Simulation summary

[r2SCAN+rVV10] ZrMo₂(111)/Sb₂Te₂Se(0001) stack: shortest interatomic distance across the interface = 2.73 Å, potential step due to the interface dipole = 0.201 eV
[r2SCAN+rVV10 with HSE06 band edges] Ag(111) contact to BiTaO₄(010) (remark: this method failed a lab check: a barrier's change between two metals on one substrate): φ_Bn = 1.82 eV, φ_Bp = 2.40 eV
[r2SCAN+rVV10] RbBr(100)/hexagonal CdS(112̄0) stack: work of separation = 0.396 J/m^2, shortest interatomic distance across the interface = 3.05 Å, potential step due to the interface dipole = -2.06 eV
[r2SCAN+rVV10] PtSe₂(0001)/LaNi₂(111) stack: work of separation = 2.17 J/m^2, shortest interatomic distance across the interface = 2.23 Å, work function of the film minus that of the substrate = 1.75 eV
[r2SCAN+rVV10 with HSE06 band edges] SrS(100)/BaHfN₂(001) heterojunction: valence band discontinuity ΔE_v (positive if higher in the film) = -0.695 eV, conduction band discontinuity ΔE_c (positive if higher in the film) = 0.579 eV
[r2SCAN+rVV10] Pt₂Ge₃(100)/Pt₂Si(101) stack: work of separation = 2.52 J/m^2, shortest interatomic distance across the interface = 2.43 Å, work function of the film minus that of the substrate = -0.412 eV
[r2SCAN+rVV10] P63/mmc CrSb(10-10) on Pm-3m TlBr(100) (remark: this method failed a lab check: work of separation): work of separation = 0.433 J/m^2
[r2SCAN+rVV10] Er₂O₂Se(011̄1)/AgScSe₂(101̄2) stack, coincidence cell 4: work of separation = 0.644 J/m^2, shortest interatomic distance across the interface = 2.06 Å, potential step due to the interface dipole = -0.780 eV
[r2SCAN+rVV10] YAlO₃(100)/CuGaS₂(110) stack: work of separation = 1.37 J/m^2, shortest interatomic distance across the interface = 1.90 Å, potential step due to the interface dipole = -1.06 eV
[r2SCAN+rVV10 with HSE06 band edges] 1L-HfSeS/1L-MoSi₂N₄ (remark: this method failed a lab check: barrier for holes): valence band discontinuity ΔE_v (positive if higher in the bottom layer) = 0.191 eV
[r2SCAN+rVV10] Ni₃P(110)/TiPtSn(110) stack (remark: this method failed a lab check: work of separation): work of separation = 2.77 J/m^2
[r2SCAN+rVV10] P63/m Ba4Ta2O9(10-12) on P42/mnm TiO2(110): work of separation = 0.965 J/m^2, shortest interatomic distance across the interface = 1.84 Å, potential step due to the interface dipole = -1.89 eV